formula	system	method	remark	result
H interstitial near the Si₄O₅N₂–Si(001) interface	2.4 Å into Si from interface 1, 2 Si bonds at q = +1, 1 Si bonds at q = -1	r²SCAN	one site in one model; a metastable level in HSE06; its depth differs with its charge; the same calculation in HSE06 missed its lab check	+1/0 CTL with respect to the VBM of Si 0.72 eV; 0/-1 CTL with respect to the VBM of Si 0.48 eV
missing O atom near the interface of a HfO₂ film on Si(001)	Si(001)/a-HfO₂, lower interface (#2), 6.6 Å into the HfO₂, bonded to 3 Hf	r²SCAN	one site in one model; one charge is only metastable; the same calculation in HSE06 missed its lab check	+1/0 CTL with respect to the VBM of Si 0.95 eV
a Si vacancy near the interface of SiO2 on Si(110)	1.0 Å into the Si from interface 1, at a site bonded to 1 O + 3 Si	HISS	one site in one model; one charge is only metastable; includes a wider rearrangement of the stack; not converged with the cell's size; the same calculation in HSE06 missed its lab check	+2/+1 CTL with respect to the VBM of Si -0.07 eV
O vacancy near the interface of HfO₂/SiO₂ on the Si(110) substrate	1.0 Å into the amorphous SiO2 from interface 2, the first interface of SiO2 with HfO2, at a site bonded to 2 Hf + 1 Si	HISS	one site in one model; a metastable level in HSE06; includes a wider rearrangement of the stack; the same calculation in HSE06 missed its lab check	+2/+1 CTL with respect to the VBM of Si 0.41 eV
missing N atom near the interface of a Si₃N₄ film on Si(001)	at a depth of 2.4 Å in amorphous Si₃N₄ from interface 1, 3-fold coordinated by Si	HISS	one site in one model; a metastable level in HSE06; the same calculation in HSE06 missed its lab check	0/-1 CTL with respect to the VBM of Si 0.48 eV
O vacancy near the interface of Hf₀.₅Zr₀.₅O₂/SiO₂ on the Si(001) substrate	0.8 Å into the amorphous SiO2 from interface 3, the second interface of SiO2 with Hf0.5Zr0.5O2, at a site bonded to 1 Hf + 1 Si + 1 Zr	HISS	one site in one model; a metastable level in HSE06; not converged with the cell's size; the same calculation in HSE06 missed its lab check	+2/+1 CTL with respect to the VBM of Si 0.56 eV